Calculated properties

compound & space group & case & method & remark & result \\
\hline
Bi$_{3}$Se$_{4}$ & #166 & P at the Se position (PSe) (6-fold site), 1 in 16 & LDA & - & near-Fermi-level density of states (DOS, window half-width ≈ 0.4 eV) 0.364 states/eV per atom \\
TaTi$_{2}$SnSe$_{8}$ & #156 & Bi at the Ti position (BiTi) (site 2 of 2), 25% Bi & HISS & - & near-Fermi-level density of states (DOS, window half-width ≈ 0.4 eV) 0.240 states/eV per atom \\
ScHfZr$_{2}$N$_{4}$ & #10 & - & HSE06 & - & near-Fermi-level density of states (DOS, window half-width ≈ 0.4 eV) 0.235 states/eV per atom \\
Ti3W5 & C2/m & neutral W vacancy (next to 2 Ti and 12 W), 24-atom cell & PBEsol & - & near-Fermi-level density of states (DOS, window half-width ≈ 0.4 eV) 1.125 states/eV per atom \\
MgTaNi$_{2}$ & #123 & Nb at the Ta position (NbTa), 1 in 8 & r²SCAN+SOC & - & near-Fermi-level density of states (DOS, window half-width ≈ 0.4 eV) 0.616 states/eV per atom \\
CaAu$_{6}$Ge$_{2}$ & #123 & Pd at the Au position (PdAu) (12-fold site), 1 in 24 & rMS-RPBEl & - & near-Fermi-level density of states (DOS, window half-width ≈ 0.4 eV) 0.320 states/eV per atom \\
WMoRu$_{6}$ & #164 & - & HSE06 & - & near-Fermi-level density of states (DOS, window half-width ≈ 0.4 eV) 0.839 states/eV per atom \\
La3NiIr2Zn3 & P-62m & - & WC & - & near-Fermi-level density of states (DOS, window half-width ≈ 0.4 eV) 0.572 states/eV per atom \\
Zr2PtGa2 & P4/mbm & neutral H interstitial, 30-atom cell & HISS & - & near-Fermi-level density of states (DOS, window half-width ≈ 0.4 eV) 0.212 states/eV per atom \\
MgTiZn$_{6}$ & #123 & neutral Mg vacancy (VMg), 32-atom cell & HSE06 & - & near-Fermi-level density of states (DOS, window half-width ≈ 0.4 eV) 0.477 states/eV per atom \\
Pd$_{2}$B & #58 & Mo at the Pd position (MoPd), 1 in 16 & HSE06 & - & near-Fermi-level density of states (DOS, window half-width ≈ 0.4 eV) 0.260 states/eV per atom \\
InMn$_{2}$Rh$_{3}$ & #123 & - & PBEsol & - & near-Fermi-level density of states (DOS, window half-width ≈ 0.4 eV) 0.658 states/eV per atom; spin polarisation in the vicinity of the Fermi level 66.68 %; maximum spin magnetic moment on a single atom 3.405 Bohr magnetons \\
Ba$_{2}$CaAu & #99 & - & PBEsol & - & near-Fermi-level density of states (DOS, window half-width ≈ 0.4 eV) 1.025 states/eV per atom \\
Cu$_{4}$Ni & #87 & - & HSE06 & - & near-Fermi-level density of states (DOS, window half-width ≈ 0.4 eV) 0.296 states/eV per atom \\
LaY$_{3}$Po$_{4}$ & #221 & Sb at the Po position (SbPo) (next to 2 La and 4 Y), 1 in 16 & BEEF-vdW & - & near-Fermi-level density of states (DOS, window half-width ≈ 0.4 eV) 0.783 states/eV per atom \\
Hf$_{3}$AuCu$_{2}$Zn$_{3}$ & #157 & Ta at the Hf position (TaHf), 1 in 9 & HSE06 & - & near-Fermi-level density of states (DOS, window half-width ≈ 0.4 eV) 0.429 states/eV per atom \\
V2MoCr & Fm-3m & Hf substituting for Mo, 1 in 8 & BLYP & - & near-Fermi-level density of states (DOS, window half-width ≈ 0.4 eV) 1.030 states/eV per atom \\
ZrF (zirconium monofluoride) & #131 & - & r2SCAN & - & near-Fermi-level density of states (DOS, window half-width ≈ 0.4 eV) 0.720 states/eV per atom \\
Pt$_{2}$NiAl$_{3}$ & #160 & Ga at the Al position (GaAl) (site 2 of 3), 8.33% Ga & vdW-DF-cx & - & near-Fermi-level density of states (DOS, window half-width ≈ 0.4 eV) 0.510 states/eV per atom \\
V3W3N4 & P4mm & neutral N vacancy (site 3 of 4), 40-atom cell & HSE06 & - & near-Fermi-level density of states (DOS, window half-width ≈ 0.4 eV) 0.365 states/eV per atom \\
Ca2ZnGa4Al3 & P-4m2 & - & WC & - & near-Fermi-level density of states (DOS, window half-width ≈ 0.4 eV) 0.222 states/eV per atom \\
Cr3Si-type Nb$_{3}$Si & - & - & WC & - & near-Fermi-level density of states (DOS, window half-width ≈ 0.4 eV) 1.107 states/eV per atom \\
Mg3Pt4Zn & C2/m & In substituting for Mg (next to 8 Pt and 4 Zn), 1 in 12 & BEEF-vdW & doubtful & near-Fermi-level density of states (DOS, window half-width ≈ 0.4 eV) 0.247 states/eV per atom \\
CaYPd$_{6}$ & #123 & neutral Pd vacancy (VPd) (next to 8 Pd and 4 Y), 32-atom cell & r2SCAN & - & near-Fermi-level density of states (DOS, window half-width ≈ 0.4 eV) 0.596 states/eV per atom \\
TaMoC2 & P2 & - & PBEsol & - & near-Fermi-level density of states (DOS, window half-width ≈ 0.4 eV) 0.582 states/eV per atom; Voigt–Reuss–Hill shear modulus 185.9 GPa; polycrystalline Young's modulus (Hill) 471.3 GPa; VRH Poisson's ratio 0.268; polycrystalline longitudinal elastic wave velocity v$_{l}$ 7.092 km/s; transverse acoustic velocity v$_{T}$ in polycrystalline form 3.994 km/s \\
YSc2Pd4In & R-3m & Hf substituting for Y, 1 in 4 & HISS & - & near-Fermi-level density of states (DOS, window half-width ≈ 0.4 eV) 0.423 states/eV per atom \\
Cr$_{2}$RhN & #187 & - & PBEsol & - & near-Fermi-level density of states (DOS, window half-width ≈ 0.4 eV) 0.860 states/eV per atom \\
LaPd$_{2}$Al$_{2}$ & #129 & - & HSE06 & - & near-Fermi-level density of states (DOS, window half-width ≈ 0.4 eV) 0.595 states/eV per atom \\
Cu3Au-type VIr$_{3}$ & - & - & r²SCAN+rVV10 & - & near-Fermi-level density of states (DOS, window half-width ≈ 0.4 eV) 0.578 states/eV per atom \\
CaMn4Al8 & I4/mmm & Ni substituting for Mn, 25% Ni & AM05 & - & near-Fermi-level density of states (DOS, window half-width ≈ 0.4 eV) 0.728 states/eV per atom; spin polarisation in the vicinity of the Fermi level -21.92 %; M$_{tot}$ per cell 6.249 Bohr magnetons; maximum spin magnetic moment on a single atom 2.137 Bohr magnetons \\
PdF2 & Pa-3 & - & r²SCAN+rVV10 & - & near-Fermi-level density of states (DOS, window half-width ≈ 0.4 eV) 0.734 states/eV per atom \\
CaMgAg$_{4}$Au & #119 & - & r²SCAN+D3(BJ)-ATM+SOC & - & near-Fermi-level density of states (DOS, window half-width ≈ 0.4 eV) 0.366 states/eV per atom; mixing enthalpy with respect to I-4m2 CaMgAg$_{5}$ and I-4m2 CaMgAu$_{5}$ -0.443 meV/atom \\